ruthenium monosilicide (RuSi) in Pm-3m, No. 221, suspended (110)-oriented film, 2.27 nm in thickness,, 11-layer slab at 300 K, current in the [1-10] direction / PBEsol + non-self-consistent spin-orbit coupling on rescaled r2SCAN geometries (remark: not checked against measurements) / width-normalised ballistic conductance for a chemical potential shift of -0.2 eV 13.1 G₀/nm / width-normalised ballistic conductance for a chemical potential shift of -0.1 eV 11.9 G₀/nm / width-normalised ballistic conductance for a chemical potential shift of +0.1 eV 11.2 G₀/nm / width-normalised ballistic conductance for a chemical potential shift of +0.2 eV 10.8 G₀/nm
otherwise clean AlSb(110), reaction AsH2C(CH3)3(g) + CH3* → AsHC(CH3)3* + CH4(g) (exchange with a surface group; the molecule's H atom bonds to the surface group's C atom, and the rest of the molecule stays on the surface) at a surface Al atom, a neighbouring Sb bears H, 1.61 nm² cell / r2SCAN+rVV10 (remark: not checked against measurements) / activation barrier relative to the adsorbed state 1.22 eV / relative energy of the transition state (zero = separated reactants) -0.03 eV / reverse activation energy from the adsorbed products 1.01 eV
In in place of one Ni atom 1.7 Å below the ferromagnetic Ni(100) surface / r2SCAN+rVV10 on rescaled rev-vdW-DF2 geometries (remark: the same calculation in rev-vdW-DF2 missed its lab check on pure metals) / substitutional formation energy E$_{f}$ (μ_In from gaseous InH$_{3}$ minus 3/2 H$_{2}$, μ_Ni from ferromagnetic solid Ni) -1.54 eV / energy of segregation from the corresponding site 5.2 Å deep to this site (negative if favorable) 0.13 eV
gaseous AlH2(OH), name: dihydrido(hydroxo)aluminium / binary-encounter-Bethe (BEB) theory on G0W0 levels//ωB97X-D3(BJ) (remark: not checked against measurements) / total electron impact ionisation cross-section at 100 eV 5.52 Å² / total electron impact ionisation cross-section at 200 eV 4.35 Å² / total electron impact ionisation cross-section at 500 eV 2.54 Å² / total electron impact ionisation cross-section at 1000 eV 1.54 Å²
IrF$_{6}$ adsorbed on Ir(211) already carrying 7.3 CO adsorbates per square nanometre, A = 1.09 nm² / r2SCAN+rVV10//rev-vdW-DF2 (remark: the same calculation in rev-vdW-DF2 missed its lab check on clean surfaces; an adsorbed state may be short-lived; the layer has a lower arrangement that the search missed; it binds differently on the clean surface) / ΔE$_{ads}$ relative to the clean surface (positive = weaker adsorption) 0.30 eV
monoclinic zirconium(IV) oxide in P2$_{1}$/c, No. 14, complex of a chlorine substitutional on oxygen and a carbon substitutional on oxygen, q = 0, S = 1/2, 4-fold and 3-fold coordinated O sites with mean Zr–O distances of 2.21 and 2.09 Å, approximate C1 symmetry / DD-PBE0 on HSE06 geometries (remark: this charge is never the stable one) / integrated spin density summed over all C sites 0.65 electrons / integrated spin density summed over all Cl sites 0.10 electrons / integrated spin density summed over all O sites 0.10 electrons / integrated spin density summed over all Zr sites 0.16 electrons
a 4-atom Nb cluster on monolayer 1T-HfS2, lowest form found, unreacted with the surface / GGA-PBEsol (remark: the same calculation in r2SCAN+rVV10 missed its lab check; rests on an intact structure that is metastable against reacting with the surface; the program warned about an electronic state) / cluster binding energy per atom with respect to atoms in vacuum (> 0 if bound) 5.99 eV
reaction Ru(dmbd)(CO)3* → Ru(CO)3* + dmbd* on Al-terminated RuAl(100) precovered with 22.3 Ru per nm², 1.61 nm² cell, dmbd: 2,3-dimethylbutadiene / r2SCAN+rVV10//rev-vdW-DF2 (remark: the same calculation in rev-vdW-DF2 missed its lab check on clean surfaces' barriers; the surface itself rearranges; may include the slab's own magnetism; the layer rearranges into a higher form than its reference, and a lower one may exist; the search may have missed a lower arrangement of the layer; no saddle was found on the path; it binds differently on the clean surface; the clean surface's value is doubtful) / change in peak energy of the proposed reaction pathway from the clean surface, both referenced to the gas phase -4.47 eV
hydroxylated monoclinic HfO2(-111), with 2.3 terminal OH and 2.3 bridging OH per nm², reaction O-H* + Ge2H6 → O-GeH3* + GeH4 (first ligand exchange; GeH3 = germyl), 1.31 nm² cell / HSE06-D3(BJ)//r2SCAN+rVV10 (remark: not checked against measurements) / E$_{ads}$ before reaction (negative = bound) -0.87 eV / reaction energy with reactants and products at infinite separation -0.13 eV / reaction energy from isolated reactants to adsorbed products (before desorption) -0.62 eV / E$_{des}$ of the gas-phase product 0.49 eV
clean Ge(001)-(2×1), reaction S (adatom) + Ge (top layer) → S (top layer) + Ge (adatom) (an adatom's exchange into the top layer), surface supercell of 2.56 nm² / r2SCAN+rVV10 / zero-point correction to the activation barrier -0.03 eV / ZPE(final state) − ZPE(initial state) -0.02 eV
SiH$_{3}$CH$_{3}$* scission to SiH$_{2}$CH$_{3}$* + H* over Ni-terminated δ-phase Ni$_{2}$Si (100) (lattice axes b < a < c) carrying 7.6 preadsorbed CH$_{3}$ per nm², A = 1.05 nm² / harmonic transition-state theory on rev-vdW-DF2 (remark: this method missed its lab check on clean surfaces' barriers; the layer rearranges into a higher form than its reference, and a lower one may exist; the search may have missed a lower arrangement of the layer; getting through the layer probably has a higher barrier) / log10(k$_{1}$/s⁻¹), forward step, T = 200 °C 5.2 / log10(k$_{1}$/s⁻¹), forward step, T = 300 °C 6.0 / log10(k$_{1}$/s⁻¹), forward step, T = 400 °C 6.6 / log10(reaction probability per collision from the gas) at 300 °C, site blocking by the layer ignored -6.9
columbium carbide (NbC) in Fm-3m, No. 225, tantalum interstitial migration / optB86b-vdW on r2SCAN geometries (remark: not checked against measurements) / 3D migration barrier 0.64 eV / highest saddle-point energy along the Ta diffusion path relative to bulk Ta 10.70 eV / energy of the true interstitial relative to the lowest-energy configuration, in which it occupies a host site 0.41 eV / migration barrier for purely interstitial diffusion, without occupying a host lattice site 0.26 eV
hydroxylated (101) face of α-cristobalite SiO$_{2}$ with 4.9 OH nm⁻² present as single silanols, loss peak (mostly the O-H stretch of weakly hydrogen-bonded OH bonded to Si) in the infrared difference spectrum (after less before, reacting groups only, field normal to the surface, 20 cm-1 line width) of the step Si-O-H* + HfCl4 → Si-O-HfCl3* + HCl (earlier: SiCl4 binds at O-H and loses Cl as HCl, then H2O replaces the grafted group's Cl with OH, releasing HCl (three times)), simulation cell of 1.6 nm² / r2SCAN+rVV10 (remark: such values missed their lab check in r2SCAN+rVV10; the product may have lower forms) / harmonic frequency 3757 1/cm
cubic diamond (carbon), complex of a lattice vacancy and sulfur on a lattice site, charge 0, atom: C with 4 C at 1.54 to 1.57 Å, 3.1 Å from the defect / HSE06 ΔSCF on r2SCAN geometries (remark: such values missed their lab check; one k-point can split like atoms by about 0.3 eV) / change in carbon 1s binding energy from its perfect-crystal value 0.14 eV
aqueous Sn(OH)$_{3}$-OSn(OH)$_{3}$ + F⁻ reaction (Sn–O cleavage, SnO$_{2}$ cluster model), with 6 extra explicit water molecules and 1 M etchant, route where the new group first attaches to the metal / LC-ωPBE-D3(BJ)/SMD//B3LYP-D4 (remark: this method missed its lab check; the change with temperature is unreliable; rough, as its top isn't a saddle; the metal has fewer neighbors than in many solids, so may react far more easily than its film; the metal may hold too few waters; ωB97M-V's barriers on metals are below measured ones; forms with a further bridge, which can be much lower, were left out) / log10 of the pseudo-first-order Eyring rate constant per bond in s⁻¹ at 80 °C and 1 mol/L etchant 6.3
tetragonal BaTiO$_{3}$(001) thin film (space group P4mm) with platinum (001) top and bottom electrodes shorted together, monodomain ferroelectric of 17 cation planes with BaO terminations, biaxially strained by -3%, fcc platinum epitaxially strained to it, atomically sharp interfaces / RPBE on r2SCAN+rVV10 geometries (remark: not checked against measurements) / E$_{z}$ in the film (+z along the out-of-plane polarization) 0.8 MV/cm
hafnium zirconate (HfZrO$_{4}$) in Pc, No. 7, carbon substitutional on oxygen, O site, 2 Hf + 2 Zr neighbours at a mean 2.19 Å, net moment 0 μB at charge +2 and 1 μB at charge +1, metastable form at charge +2 / HSE (remark: one charge is never the lowest (negative U)) / offset ΔQ of the potential energy curve minima for charge states +2 and +1 3.15 amu^½ Å / largest atom displacement on changing charge state, +2/+1 0.26 angstrom
a-In-Zn-O (cation ratio In:Zn = 2:1), Zn atom (bonded to 4 O; 2.73 Å from the defect) at an O vacancy (charge +2; the missing O was bonded to 2 In and 1 Zn; nearest metals Zn at 1.5 Å, In at 2.1 Å, Zn at 2.7 Å, In at 2.9 Å and Zn at 3.1 Å) / r²SCAN (remark: not checked against measurements; a learned potential made the glass; without the cell's charged background, about 0.2 eV higher per unit of positive charge; with the core hole its sign may differ) / initial-state Zn 1s core-level shift (CLS) from the mean Zn binding energy in the defect-free film -0.25 eV / initial-state Zn 1s core-level binding energy shift relative to the same atom in the defect-free structure -0.21 eV
Si3N4 on the polar faces of GaN, N atom (bonded to 4 Ga at 1.91 to 2.00 Å; 2.3 Å from the defect's centre; 6.0 Å into the GaN from the interface at the N face (000-1) of GaN) at interstitial H (charge -1; 4.7 Å into the GaN from the interface at the N face (000-1) of GaN) in a stack / PBEsol ΔSCF on HSE06 geometries (remark: atoms' shifts narrowly missed their lab check; one small model of the interface) / N 1s XPS peak shift towards higher binding energy from the mean peak position inside defect-free GaN -0.55 eV / N 1s initial-state shift with respect to the average binding energy in the interior of the GaN without the defect -0.52 eV / screening contribution to the N 1s core-level shift, referenced to the average inside the GaN without the defect -0.03 eV
gallium mononitride (GaN), complex of an oxygen substitutional on nitrogen and an iron substitutional on gallium, charge +1, spin 5/2, about Cs symmetry, nucleus: N with 1 Fe at 1.94 Å and 3 Ga at 1.95 to 1.96 Å, 1.94 Å from the atom with the most spin, mean of 2 alike / r2SCAN on HSE06 geometries (remark: in a test radical the isotropic part was over 25% off the all-electron value) / isotropic hyperfine parameter A$_{iso}$ of ¹⁴N 5.96 MHz / dipolar hyperfine coupling T of ¹⁴N (A∥ = A$_{iso}$ + 2T) 1.07 MHz
hydroxylated rutile SnO$_{2}$(110) with 4.7 terminal OH and 4.7 μ-OH per nm², reaction O-H* + GaCl3 → O-GaCl2* + HCl (first ligand exchange), surface supercell of 1.29 nm² / transition-state theory on rev-vdW-DF2//r2SCAN+rVV10 (remark: r2SCAN+rVV10 missed its lab check on barriers; a lower path may exist; other bonds change too; sensitive to the slab's thickness; the products lie above the transition state) / lg(k/s⁻¹), adsorbed state → TS, at 100 °C -1.1 / lg(k/s⁻¹), adsorbed state → TS, at 200 °C 1.9 / lg(k/s⁻¹), adsorbed state → TS, at 300 °C 3.9 / lg(k/s⁻¹), adsorbed state → TS, at 400 °C 5.2
a-In-Zn-O (cation ratio In:Zn = 1:3), O atom (neighbours Zn at 1.86 Å (which has 3 O), Zn at 1.95 Å (4 O), Zn at 2.02 Å (4 O), Zn at 2.12 Å (5 O); 2.69 Å from the defect) at an O vacancy (charge +2; the missing O was bonded to 1 In and 3 Zn; nearest metals Zn at 2.2 Å, Zn at 2.4 Å, Zn at 2.4 Å, In at 2.6 Å and Zn at 3.1 Å), 1 eV line broadening, absolute energy scale set by the measured peak of ZnO / LAK with a full core hole on r2SCAN geometries (remark: not checked against measurements; a learned potential made the glass) / O K-edge absorption cross section at the 1st of 5 peaks 0.95 Mb / oxygen K-edge photoabsorption cross section at peak 2 of 5 0.60 Mb / O K-edge XANES intensity at the top of peak 3 of 5 (as a cross section) 0.52 Mb / O K-edge XAS intensity at the top of peak 4 of 5 (as a cross section) 0.60 Mb / O K-edge XAS intensity at the top of peak 5 of 5 (as a cross section) 0.60 Mb
O dangling bond (backed by one Al) with added H near the interface of amorphous Al2O3 on monolayer MoS2, a-Al$_{2}$O$_{3}$ side of interface 2, d = 0.3 Å / HSE06+D3(BJ) (remark: one site in one model; includes a wider rearrangement of the stack; the carrier is trapped on other atoms nearby; a lower structure may be missing; a form with H as a separate proton is probably lower; not checked against measurements) / energy released on binding a free H atom, with the defect in charge state 0 both before and after 4.97 eV
amorphous phase of LaAlO$_{3}$, reaction La-O + CH3OH → La-OCH3 + H-O of one molecule with one La-O bond, at a representative 2.68 Å La–O bond, with the attacked La coordinated by 6 O, and the leaving O by 1 Al and 3 La at 92°, 100° and 141° to that bond / r2SCAN+rVV10 (remark: barely checked against measurements; a learned potential made the glass; other bonds change too; probably about 0.2 eV too low, to judge by coupled cluster on molecules; the search is unsure in glasses with a metal; the attacked bond doesn't fully break) / transition-state energy relative to the gas-phase molecule and pristine glass 2.73 eV / energy barrier relative to the most stable pre-reaction complex at the bond 0.94 eV
interstitial hydrogen close to the interface of o-Hf$_{0.5}$Zr$_{0.5}$O$_{2}$(100) with amorphous Al$_{2}$O$_{3}$, 0.2 Å into orthorhombic Hf$_{0.5}$Zr$_{0.5}$O$_{2}$ from interface 2, bonded to 1 O in charge state +1 and to 1 Al in charge state -1 / HSE (remark: one site in one model; shallow levels aren't counted; its depth differs with its charge) / q$_{stable}$ at E$_{F}$ = E$_{VBM}$ of orthorhombic Hf$_{0.5}$Zr$_{0.5}$O$_{2}$ 1 e / lowest-energy charge state with the Fermi level at the conduction-band minimum of orthorhombic Hf$_{0.5}$Zr$_{0.5}$O$_{2}$ -1 e
an O vacancy with added S near the interface of amorphous Al2O3 on amorphous InGaZnO4, 0.2 Å into the amorphous InGaZnO4 from interface 1 / r²SCAN (remark: one site in one model; shallow levels aren't counted; the passivant doesn't stay bonded at the defect; the defect moves or rebonds away from this site; includes a wider rearrangement of the stack; a more oxidized form may be more stable; its depth differs with its charge) / stable charge state at the VBM of amorphous InGaZnO$_{4}$ 6 e
clean Ru(10-10) single-crystal surface, ordered monolayer of the phosphonic acid C12H27O3P (R-PO(OH)2 → RPO3H* + ½ H2, R = dodecyl) / rev-vdW-DF2 (remark: not checked against measurements; a small difference, which magnifies errors) / ΔE$_{rxn}$ per additional molecule for a coverage change from 3.49 to 4.36 nm⁻² (exothermic if negative) -3.6 eV
4H polytype SiC(11-20), adsorbed O coverage 0.9 nm⁻² on the initially clean surface, removal of one surface atom as SiO(g), cell area 1.07 nm² / rev-vdW-DF2//r2SCAN+rVV10 (remark: not checked against measurements; a rebuilt layer, which a real surface needn't reach; an upper bound; this coverage is unstable against its neighbours, or a lower structure was missed) / removal energy at the easiest site found, with any ligands taken from the surface 4.85 eV
IrSi in Pnma, P trapped at a vacancy of Si, P next to 6 Ir and 2 Si, including the vacancy's formation, P taken from PH3 with release of H2, removed Si referred to the pure element / PBEsol on rescaled r2SCAN geometries (remark: not checked against measurements) / energy of solution ΔE$_{sol}$ (ZPE not included) 0.28 eV / heat of solution with the ZPE correction calculated in r2SCAN 0.11 eV
gas-phase adduct of Hf(OH)Cl$_{3}$ with H$_{2}$O preceding protonolysis to Hf(OH)$_{2}$Cl$_{2}$ and HCl, multiplicity: singlet / ωB97X-D3(BJ) / length of the Hf–Cl bond that is cleaved in the reaction 2.38 angstrom / hafnium-chlorine bond order from Mayer analysis for the bond that the reaction breaks 0.98 / length of the H–O bond that is cleaved in the reaction 0.97 angstrom / hydrogen-oxygen bond order from Mayer analysis for the bond that the reaction breaks 0.95 / Hf–O distance (bond formed in the reaction) 2.36 angstrom / Mayer bond order of the Hf–O bond formed in the reaction 0.32
amorphous oxide with a metal composition of In:Ga:Zn = 2:1:3, O atom (neighbours Ga at 1.82 Å (which has 4 O), Zn at 1.96 Å (4 O), In at 2.12 Å (6 O)), pristine structure from quench run 7, 1 eV line broadening, absolute energy scale set by the measured peak of ZnO / r2SCAN with half a core hole (remark: such values missed their lab check; a learned potential made the glass) / O K-edge onset energy (σ = 0.25 Mb) 531.80 eV / O K-edge XAS centroid (528–548 eV) 538.93 eV / O K-edge NEXAFS peak position (1st of 4) 534.0 eV / photon energy of O K-edge absorption peak 2 of 4 537.7 eV / energy position of peak 3 of 4 in the O K-edge absorption spectrum 540.5 eV / photon energy of the 4th of 4 absorption maxima at the oxygen K edge 546.1 eV
Si–Si bond cleavage in the silicon cluster model SiH$_{2}$F-SiH$_{3}$ by HF$_{2}$⁻ in the presence of NH$_{4}$⁺ in aqueous solution, 3 additional explicit water molecules, 1 M preassociated etchant, associative pathway / PBE0-D3(BJ)/SMD//B3LYP-D4 (remark: this method missed its lab check) / free energy of activation ΔG$_{act}$ (25 °C, max. rise from reactants or any prior minimum) 75.6 kJ/mol / log10 of the per-bond transition state theory rate in s⁻¹ at 25 °C with 1 M preformed etchant complex -0.4